Simulation summary

| formula | system | method | remark | O 1s core ionization energy (relative to the vacuum level of the surface with no adsorbate, calibrated using one experimental peak) [eV] | ΔEB(O 1s) relative to the substrate line [eV] |
|---|---|---|---|---|---|
| (101) surface of α-cristobalite SiO2 with a single-silanol density of 4.9 nm⁻² | surface O atom (bonded to H and Si, and to Hf of the adsorbate; level with the adsorbate-free surface's top heavy atom) beside the adsorbed product of the step O-Hf(NEtMe)3* + H2S → O-Hf(NEtMe)2(SH)* + HNEtMe (earlier: Hf(NEtMe)4 binds at O-H and loses NEtMe as HNEtMe), coverage 0.61 per nm² | HSE06 ΔSCF on r2SCAN+rVV10 geometries | its lab check passed, but had no case like this; the product may have lower forms | 538.94 | 0.99 |